With hybrid DFT (HSE06), we obtain for AgMnO2 (space group C2/m) (+2% biaxial strain in the (100) plane) (remark: not the ground state) a volume of 12.9 Å^3/atom.

Calculations on Cu3Ni2Sr (space group P6/mmm) with BLYP yield a volume of 16.2 Å^3/atom.